Calculated properties

Compound  Case  Theory  Remark  Net Mo growth per cycle (200 °C) [atoms/nm²]  Net Si growth per cycle (200 °C) [atoms/nm²]  Net Mo growth per cycle (300 °C) [atoms/nm²]  Net Si growth per cycle (300 °C) [atoms/nm²]  Net Mo growth per cycle (400 °C) [atoms/nm²]  Net Si growth per cycle (400 °C) [atoms/nm²]
thermal ALD of Mo$_5$Si$_3$ on Si-terminated Mo$_5$Si$_3$(110) using MoH2Cp2 and Si$_2$H$_6$ dosed in that order  doses: 10 Pa for 2 s then 100 Pa for 10 s, with 5 s purges  a mean-field microkinetic model on r2SCAN+rVV10//rev-vdW-DF2 (worse than guessing on published processes)  this model missed its lab check; the model has no sink for the precursor's carbon, so any that stays limits growth; no growth of Mo5Si3, with solid SiC favoured; that may be false, as this functional puts deposition too far uphill  0.00  0.00  0.00  0.00  0.00  0.00